## B2Al4P5As (P3m1)
r²SCAN results
lowest optical phonon at the zone centre (negative if imaginary): 62.33 cm⁻¹

## Ti4PtLi (P4/mmm)
r²SCAN results
lowest optical phonon at the zone centre (negative if imaginary): 114.6 cm⁻¹

## CoCu5 (P4/mmm)
GGA-PBEsol results
lowest optical phonon at the zone centre (negative if imaginary): 92.17 cm⁻¹

## Ga4NP2As (Cm)
GFN1-xTB (tight binding) results
lowest optical phonon at the zone centre (negative if imaginary): 61.58 cm⁻¹